First-principles data

ωB97M-V//r2SCAN+rVV10 gives the reaction O-H* + O-In(NMe2)2* → (O)2In(NMe2)* + HNMe2 (later ligand exchange; following O-H* + In(NMe2)3 → O-In(NMe2)2* + HNMe2; the grafted In is bonded to two O of the surface) on hydroxylated bixbyite In₂O₃(111) surface with a bridging OH density of 3.4 nm⁻² (lateral cell area of 1.78 nm²) (remark: r2SCAN+rVV10 missed its lab check on barriers; other bonds change too; the path ends above the lowest product, and the step's own rise may be far lower) an overall energy barrier including desorption (largest rise from any state to a later one) of 2.26 eV.